With r2SCAN, we obtain for orthorhombic YRu₂RhB₂ (Cmmm, #65) an abs. cross section per particle volume (small sphere in water, 400–700 nm) of 14 μm²/μm³ and an abs. cross section per particle volume (small sphere in water, 700–1350 nm) of 5.4 μm²/μm³.